## InGaZnO4 (amorphous), metal with a share of the trapped electrons at an O vacancy (charge 0)
HSE06 ΔSCF on r²SCAN geometries results
remark: not checked against measurements; a learned potential made the glass; some sites may ionize in a larger cell; some sites include a lasting rearrangement of the glass
avg. ΔBE(Zn 2p) (17 sites bonded to 3 O, vs. mean Zn BE of the defect-free film): -0.04 eV
avg. ΔBE(Zn 2p) (3 sites bonded to 4 O, vs. mean Zn BE of the defect-free film): -0.39 eV